According to r2SCAN+rVV10, the band of the Ru-O stretch of OH bonded to Hf and Ru (mixed with the bend of OH bonded to Hf and Ru; one mode per cell) at the reacting site after the step O-H* + Ru(EtCp)(dmpd) → O-Ru(EtCp)* + Hdmpd (dmpd = 2,4-dimethylpentadienyl) on hydroxylated (-111) surface of monoclinic HfO2 with 2.3 terminal OH/nm² and 2.3 bridging OH/nm² (in-plane cell area of 1.3 nm²) (remark: not checked against measurements; the product may have lower forms; less sure, as it couples to atoms that were held) has an IIR per cell (E ⊥ surface) of 7.4 km/mol.

At the HSE06 level, Al on Si's site next to O on C's site in 4H-SiC [P63mc] (4H polytype, charge 0, spin 1/2, on the hexagonal site of C and the quasi-cubic site of Si, about C1 symmetry, nucleus: Si with 4 C at 1.87 to 1.89 Å, 2.9 Å from the atom with the most spin, the 2nd highest in isotropic coupling's size of 3 such) (remark: the isotropic part lacks core polarization) shows a ²⁹Si a_iso of -30.1 MHz and a ²⁹Si anisotropic HFCC A_aniso (A∥ = A_iso + 2A_aniso) of -1.88 MHz.

At the r²SCAN level, an O atom (bonded to 1 In, 1 Ga and 1 Zn; 3.45 Å from the defect) at an O vacancy holding two H (charge +2; as one H on metal and a hydroxyl; the missing O was bonded to 2 In and 2 Ga; nearest metals Ga at 1.7 Å, In at 2.3 Å, In at 2.4 Å, Ga at 2.6 Å and In at 3.5 Å) in amorphous indium gallium zinc oxide with an atomic ratio of In:Ga:Zn = 3:2:1 (remark: not checked against measurements; a learned potential made the glass; without the cell's charged background, about 0.2 eV higher per unit of positive charge; with the core hole its sign may differ) shows an initial-state O 1s binding energy relative to the average for oxygen in the defect-free film of 0.35 eV and an O 1s BE shift (initial state only, same atom, defective minus pristine) of 0.24 eV.

According to RPBE on r2SCAN+rVV10 geometries, a shorted MFM stack of RuAl(110)/o-Hf0.5Zr0.5O2(001) (Pca21)/RuAl(110) (8 cation planes thick, ordered alloy, CsCl-type RuAl strained to fit the film, abrupt single-domain model, polarization counted from cubic fluorite, with 1/2 O removed and 1/2 N added for each outermost cation at its top interface) (remark: not checked against measurements) has a ferroelectric modulation of the two-interface mean electron barrier (P↑ minus P↓) of -0.01 eV and a net energy change on reversing the polarization from down to up of 0.00 J/m2.

At the LDA level, perovskite SrHfO3:Ce (1 Ce_Hf per 8 f.u.) (space group P-1, zero stress, pseudocubic axes with a ≤ b ≤ c) (remark: the same calculation in PBEsol on the r2SCAN+rVV10 structure missed its lab check) shows a high-frequency dielectric constant along a of 4.55, an electronic dielectric constant ε∞ along b of 4.60 and an ε^∞_cc of 4.59.

According to HSE06-D3(BJ) on r2SCAN+rVV10 geometries, a bilayer of α-In2Se3-type In2S3 (fourfold side down) on α-In2Se3-type In2S3 (fourfold side up) midway between AcBbA BcCaB and AcBbA CaAbC stacking (under 1 GPa of vertical compressive stress, atomic planes lettered upward, capitals mark anions) (remark: not checked against measurements; a layer's own planes slip at some shifts, so it may keep its form only by symmetry; sensitive to the layer spacing, which this method didn't relax) has an energy (enthalpy) relative to AcBbA BcCaB stacking of 38.55 meV per unit cell.

At the r2SCAN+rVV10 + harmonic transition-state theory on rescaled rev-vdW-DF2 geometries and vibrations level, outward diffusion of O at the TiN(100) surface (1.4 O atoms/nm², from the most stable subsurface site within 2.15 Å of the surface to the most stable surface site) (remark: not checked against measurements; a host atom moved far off its site) shows a log₁₀ rate constant (s⁻¹) at 200 °C of 12.1, a log₁₀ rate constant (s⁻¹) at 300 °C of 12.2 and a log₁₀ rate constant (s⁻¹) at 400 °C of 12.3.

According to LAK with a full core hole on r2SCAN geometries, an O atom (neighbours Ga at 1.81 Å (which has 4 O), Ga at 1.84 Å (5 O), Zn at 2.06 Å (4 O); 3.53 Å from the defect) at an O vacancy (charge 0; the missing O was bonded to 2 Ga and 1 Zn; nearest metals Ga at 1.4 Å, Ga at 1.6 Å, Zn at 2.4 Å, Ga at 3.1 Å and Ga at 3.3 Å) in amorphous Ga-Zn oxide (Ga:Zn = 2:1) (remark: such values missed their lab check; a learned potential made the glass) has an E_onset(with defect) − E_onset(without defect) for the same atom's O K-edge absorption of -0.41 eV and an O K-edge XAS spectral centroid relative to that of the same atom in the absence of the defect of 0.37 eV.

At the binary-encounter-Bethe (BEB) theory on G0W0 levels//ωB97X-D3(BJ) level, gaseous GaH2(OMe) (name: dihydrido(methoxo)gallium) (remark: not checked against measurements) shows a total electron-impact ionization cross section Q_ion(12 eV) of 0.251 Å², a total electron-impact ionization cross section Q_ion(15 eV) of 1.10 Å², a total electron-impact ionization cross section Q_ion(20 eV) of 2.98 Å², a total electron-impact ionization cross section Q_ion(30 eV) of 5.67 Å², a total electron-impact ionization cross section Q_ion(50 eV) of 8.06 Å² and a total electron-impact ionization cross section Q_ion(70 eV) of 8.69 Å².

At the DD-RSH-CAM level, Cr on Zr's site in ZrSiO4 [I41/amd] (remark: this charge state isn't settled) shows a d_min(Cr–O), q = +2 of 1.93 Å, a Cr displacement from the ideal lattice site, charge state +2 of 0.28 Å, a d_min(Cr–O), q = +1 of 1.94 Å, a Cr displacement from the ideal lattice site, charge state +1 of 0.28 Å, a d_min(Cr–O), q = -1 of 1.97 Å and a Cr displacement from the ideal lattice site, charge state -1 of 0.39 Å.

According to HSE06, Sc on the Zr site next to Ta on the Zr site (Sc_Zr–Ta_Zr) in monoclinic ZrO2 (charge +1, spin 1/2, about C1 symmetry, nucleus: O with 1 Sc at 2.06 Å and 2 Zr at 2.07 to 2.12 Å, 2.84 Å from the atom with the most spin) has a ¹⁷O hyperfine coupling (Axx + Ayy + Azz)/3 of -6.77 MHz, an anisotropic part b of the ¹⁷O hyperfine interaction (A∥ = a_iso + 2b) of -6.84 MHz, a ¹⁷O nuclear quadrupole coupling e²Qq/h of 0.87 MHz, an asymmetry parameter of the electric-field-gradient (EFG) tensor of 0.89, a N↑ − N↓ in the atom's Voronoi cell of 0.039 electrons and a l = 0 projected spin population in the atom's PAW sphere of 0.001 electrons.

At the r²SCAN level, a vacancy of S next to interstitial H in zinc-blende ZnS [F-43m] (charge +1, C2v symmetry, local vibrational mode: the 2nd highest of 3, a bend or wag of H across its bonds to Zn and Zn) shows an ω_harm of 795 cm^-1, a harmonic frequency calculated in the 64-atom host supercell with one k-point of 795 cm^-1 and a harmonic frequency with the defect's H replaced by D of 567 cm^-1.

At the RPBE level, Fe6 cluster on Rh(111) (adsorbed without reacting with the surface) (remark: the same calculation in r2SCAN+rVV10 missed its lab check) shows an energy change on going from the flat-lying to the heaped or upright form of 0.51 eV.

According to optB88-vdW//rev-vdW-DF2, CH3CH2CH2* → CH3CHCH2* + H* on Hf/N-terminated HfN(100) (remark: not checked against measurements) has a reaction energy with each species adsorbed separately of 0.21 eV.

At the LC-ωPBE-D3(BJ)/SMD//B3LYP-D4 with no outer waters level, the ligand-exchange equilibrium [TiO(H2O)5]²⁺ + C3H6O3 ⇌ [Ti(C3H5O3)(OH)(H2O)3]²⁺ + 2 H2O in water (ligand, in any protonation state: L-lactate) (remark: not checked against measurements, and ωB97M-V/SMD's mean absolute error on binding constants is 9.3 log units) shows a log_10 K (25 °C) of -0.6.

According to ωB97M-V/SMD//B3LYP-D4, the reaction of SiH2(GeH3)–OH (model compound for SiGe) with HF and the H3O⁺ ion that cleaves the Si–O linkage in water (associative reaction path, 1 M etchant as a preformed complex, 3 added explicit waters) (remark: this method missed its lab check; the change with temperature is unreliable) has a largest free energy barrier at 80 °C measured from the reactants or any preceding minimum of 55.8 kJ mol⁻¹ and a log10(k_Eyring/s⁻¹) per bond at 80 °C with 1 mol/L pre-associated etchant of 4.6.

At the optB88-vdW//rev-vdW-DF2 level, the reaction Al(EtCp)(CH3)* → Al(EtCp)* + CH3* on Al-terminated NiAl(100) (remark: the same calculation in rev-vdW-DF2 missed its lab check; an adsorbate's ring lies on the surface, and has nearly left its metal) shows a forward barrier Ea,fwd, referenced to the adsorbed reactant of 0.77 eV.

According to HISS, an In dangling bond (backed by two P and one O) with added Cl near the interface of Al2O3 on In-terminated InP(001) (0.4 Å into the InP from interface 1, the upper cation-terminated (001) face of InP against Al2O3) (remark: one site in one model; includes a wider rearrangement of the stack; the site was built around H, so may be tight; a lower structure may be missing; the passivant also bonds to other atoms; not checked against measurements) has a binding energy relative to an isolated Cl atom (positive if bound) with the Fermi level at the valence band maximum of InP of 2.49 eV and a Cl binding energy Eb (free-atom reference, positive if bound, EF at InP midgap) of 3.34 eV.

At the HSE06 level, an In vacancy (V_In) in InGaZnO4 [P2/m, #10] (ordered-cation cell, In site, coordination number 6 (O), d_avg = 2.19 Å, M = 1 μB (q = 0), M = 2 μB (q = -1), metastable at q = 0) (remark: may be a broken-symmetry spin state; one charge is never the lowest (negative U); the carrier's state changes on the way, so the curve is extrapolated; the carrier changes its orbital on the way; from an extrapolated curve; such barriers missed their lab check, and real ones can be far lower) shows an electron capture barrier Eb (classical, CCD, initial charge state q = 0) of 0.25 eV.

At the PBEsol level, polar orthorhombic (Pca21) ZrO2 with N on 1.56% of the anion sites and H on 1.56% of the anion sites (stress-free, Zr32O62NH cell, uniform polarization reversal with the polar and spacer layers swapping roles) (remark: the same calculation in r2SCAN+rVV10 missed its lab check; real films switch at far lower fields) shows an intrinsic coercive field for forward switching, from the steepest slope of the energy path of 10.6 MV/cm and a backward intrinsic coercive field (maximum-slope estimate from the switching path) of 8.1 MV/cm.

According to LAK on r2SCAN+rVV10 geometries, 2H-MoS2 (P63/mmc) doped on the Mo site to Ti/(Ti + Mo) = 12.5% (2.3×10²¹ cm⁻³) (periodically doped bulk layered solid, neutral dopants, cell held at the pristine r2SCAN+rVV10 size and shape, no spin-orbit interaction) (remark: not checked against measurements) has a Fermi level penetration into the valence band (rigid bands of the pure host, same hole density) of 0.895 eV and a density of states at EF with the host bands unperturbed and EF shifted to give the same hole concentration of 1.8e+22 per eV per cm³.

According to r²SCAN, an additional Bi atom in porous low-k organosilicate (SiCOH) containing two CH3 groups for every three Si (q = +2, ensemble mean over amorphous models, lowest-energy site in each) (remark: the glass is a bond-switching model) has an electrons lost by Bi according to Bader charge analysis of 1.47 e and a total magnetic moment of 1 Bohr magnetons.

At the r2SCAN+rVV10 level, Nb_2 supported on β-Si3N4 (10-10) with 4.5 NH2 per nm² and 4.5 NH per nm² (most favorable adsorption geometry found, cluster unreacted with the surface) (remark: this method missed its lab check; may include a change of the surface itself; rests on an intact structure that is metastable against reacting with the surface) shows an island binding energy per atom with respect to well-separated adatoms (> 0 if bound) of 1.24 eV, an adatom detachment energy (one atom, final state an isolated adatom) of 2.49 eV, an excess energy per atom relative to the bulk metal of 3.78 eV and a per-atom atomisation energy of the adsorbed cluster into gas-phase atoms, leaving the clean slab of 2.98 eV.

At the rev-vdW-DF2 level, Ti(N(CH3)2)4 adsorbed on Si-terminated C54-TiSi2(111) precovered with 7.7 CH3 per nm² (in-plane cell area 1.82 nm²) (remark: this method missed its lab check on clean surfaces; the surface itself rearranges; the clean surface was searched harder than the layer; it binds differently on the clean surface) shows an adsorption energy difference from the bare surface (positive if weaker) of 1.30 eV.